Computed values

SiH₃Cl(ads) → SiH₃(ads) + Cl(ads) on NbSi₂(10-12) (Si termination, Si precoverage 13.7 nm⁻²), 1.53 nm² cell by r²SCAN+rVV10//rev-vdW-DF2 (remark: not checked against measurements; the surface itself rearranges; the layer has a lower arrangement that the search missed) → reaction energy with each species adsorbed separately -1.14 eV
reaction Hacac* → acac* + H* on Al-terminated Ni2Al3(10-11), Hacac: acetylacetone (enol), acac: acetylacetonate by rev-vdW-DF2 (remark: not checked against measurements) → reaction energy with each species adsorbed separately -0.80 eV
the reaction MoP(PF3)3* → MoP(PF3)2* + PF3* on Mo/N-terminated β-Mo2N(001) by rev-vdW-DF2 (remark: this method puts whole depositions too far uphill) → reaction energy with each species adsorbed separately 0.25 eV
hydroxylated anatase TiO₂(001) with 4.7 terminal OH/nm², reaction O-H* + SiCl4 → O-SiCl3* + HCl (first ligand exchange), 1.28 nm² cell by RPBE//r²SCAN+rVV10 (remark: not checked against measurements) → energy of the separated products relative to the separated reactants, at the best site found 0.01 eV
H loss from cyclo[CH₂CHCHCHCHCHCHCH]* to the surface, giving cyclo[CCHCH₂CHCHCHCHCH]* + H*, on Rh(100) by RPBE//rev-vdW-DF2 (remark: not checked against measurements) → reaction energy with each species adsorbed separately 0.39 eV
surface reaction RuCl₄(ads) + AlCl₃(ads) → AlCl₄(ads) + RuCl₃(ads) on Al/Ru-terminated RuAl(110) by RPBE//rev-vdW-DF2 (remark: this method puts whole depositions too far uphill) → reaction energy with each species adsorbed separately 0.84 eV
the reaction Pt(CH3)(CO)* → Pt(CO)* + CH3* on Pt(111) by r²SCAN+rVV10//rev-vdW-DF2 (remark: this method puts whole depositions too far uphill) → reaction energy with each species adsorbed separately 0.00 eV
β-phase Si₃N₄ (0001) surface functionalized with OH at 6.0 groups/nm² and NH at 6.0 groups/nm², etch step (*N)2SiF2 + HCl(g) → (*N)SiClF2 + *NH (HCl breaking the Si-N back bond; once the site has reacted with 1 HF; the site also has a dative bond to *NH2), 1.50 nm² cell by rev-vdW-DF2//r²SCAN+rVV10 (remark: not checked against measurements; other bonds change too; the surface is metastable, as it has a lower form) → ΔE_rxn (separated reactants → product, best site found) -1.12 eV
α-cristobalite SiO2(101) with 4.9 single silanols per nm², etch step (*O)3SiF + HF(g) + NH3(g) → (*O)2SiF2 + *OH + NH3(g) (HF breaking the Si-O back bond, with NH3 as the proton's relay), 1.63 nm² cell by ωB97M-V//r²SCAN+rVV10 (remark: not checked against measurements) → energy of the separated products relative to the separated reactants 0.13 eV, E_rxn at the best site found, isolated reactants to isolated products -0.42 eV, reaction energy from the separated reactants to the adsorbed products, before desorption -0.48 eV
amorphous Zr₂Al₂O₇ network, reaction Al-O + HCl → Al-Cl + H-O of one molecule with one Al-O bond, at one 1.83 Å bond picked as typical, with the attacked Al bonded to 4 O, and the leaving O to 3 Al and 1 Zr at angles of 92°, 101° and 110° to the bond by PBE0-D3(BJ) on r²SCAN+rVV10 geometries (remark: the same calculation in r2SCAN+rVV10 missed its lab check on reaction energies; a learned potential made the glass; other bonds change too; the search is unsure in glasses with a metal; the molecule falls apart with no barrier; the attacked bond doesn't fully break; includes a lasting rearrangement of the glass) → reaction energy relative to the gas-phase molecule and the pristine glass (negative = exothermic) 1.70 eV
bare α-Al₂O₃(1-102) slab, etch step *AlCl + HCl(g) → *AlCl-Cl + H (on 1 O) (HCl splitting its H-Cl bond; once the site has reacted with 1 HCl), 1.22 nm² cell by HSE06-D3(BJ)//r²SCAN+rVV10 (remark: not checked against measurements; other bonds change too) → relative energy of the product (separated reactants = 0) -1.38 eV
HfF4(100), ligand transfer F* + CH3COOH → CH3COO* + HF, which hands CH3COO to a top Hf atom (originally bonded to 6 F), 1.52 nm² cell by RPBE//r²SCAN+rVV10 (remark: not checked against measurements; the product has a lower form) → energy of the separated products relative to the separated reactants 0.53 eV, desorption energy of the volatile product 0.21 eV